DFT results

Ge DB (three Ge back bonds) with the DB atom replaced by B near the Al₂O₃/Ge(001) interface, depth 0.5 Å in the Ge, lower (001) face against Al₂O₃, interface 2 by HISS (remark: one site in one model; not checked against measurements) -> passivation reaction energy (negative if exothermic) exchanging atoms with α-rhombohedral B and Ge (Fermi level at mid-gap of Ge) 1.09 eV